DFT results

r²SCAN+rVV10 gives Cu2MgTe2 in #164 a formation energy per atom of -0.35 eV per atom. r²SCAN gives Be3Te4Zn in #24 a formation energy per atom of -0.48 eV per atom. HSE06, of the electrons alone, at long wavelengths predicts that LaNb3O6 in #193 has an optical anisotropy Δn of 1.057 and an optical index n of 2.815. r²SCAN+U gives N2NiO6 in #14 a bulk elastic modulus of 41 GPa. r²SCAN predicts that the B4OSc2Ti(0001) surface in #166 has a surface energy of 2.25 J/m2. r²SCAN gives AsSe2 in #12 a volume of 25.1 A^3/atom. strained cells' stresses (r²SCAN) gives CuInSiTe4 in I-4 (temperature: 900, bands: hse06, carriers: electrons, doping: 19) a longitudinal elastic stiffness given to AMSET of 62 GPa. r²SCAN gives BiGaO3 in Pmc21 a total magnetic moment per atom of 0.00 μ_B/atom. r²SCAN gives the ordered Hg0.5Zn0.5Se(3 2 0) surface in #33 a surface energy of 0.24 J/m2. r²SCAN gives O3PtSr in #63 a bulk elastic modulus of 163 GPa. r²SCAN predicts that HfTiTa2Re4 in P4/mmm has a shear modulus of 122 GPa and a tensile modulus of 316 GPa. r²SCAN+rVV10 predicts that NdOSi3 in #164 has a shear modulus of 64 GPa and a tensile modulus of 159 GPa. r²SCAN+rVV10 predicts that the F4S(1 0 0) surface in #43 has a surface energy of 0.10 J/m2. r²SCAN gives B2CTi2 in #194 a theoretical energy gap of 0.00 eV. r²SCAN+U gives NiSnO3 in R-3 a shear modulus of 83 GPa and a tensile modulus of 216 GPa. HSE06 gives AsS2Tl in #9 a theoretical energy gap of 1.63 eV. In the lab, AsS2Tl (lorandite, P21/c) shows a band gap of 1.8 eV. r²SCAN predicts that the Ag4Ca3I10(1 0 1) surface in #2 has a surface energy of 0.15 J/m2. r²SCAN predicts that SnTaO3N in Cm has a ρ_calc of 8.34 g/cm3 and a cohesive energy (E_coh) of 6.06 eV per atom. HSE06 predicts that ZrSnTe3 in Fddd has a theoretical energy gap of 1.03 eV. r²SCAN+D4 gives the (0001) surface of Lu3C2 in P-3m1 a surface energy of 0.69 J/m2. r²SCAN gives Ge2N4Nb in #194 a ρ_calc of 5.91 g/cm3, an energy relative to the most stable decomposition products of 48 meV/atom, a cohesive energy (E_coh) of 5.23 eV per atom and a DOS(EF) of 0.20 per eV per atom. r²SCAN predicts that the Hg5NaPd3(1 0 0) surface in #38 has a workfunction of 3.75 eV. r²SCAN predicts that N3Sc2Zr in #194 has a volume of 11.6 A^3/atom. Boltzmann equation in r²SCAN gives O8PtSn3 in #65 (temperature: 300) an average κL (r2SCAN, 300 K) of 37.7 W m⁻¹ K⁻¹, a r2SCAN BTE phonon thermal conductivity κph in the direction of poorest heat conduction at room temperature of 31.57 W m⁻¹ K⁻¹, a κL anisotropy (max/min) at room temperature from the r²SCAN phonon BTE of 1.55, a mean phonon Γ/ω at room temperature (r2SCAN BTE) of 0.61 % and a coherence fraction κC/(κP + κC) at room temperature from r2SCAN BTE calculations of 0.67 %.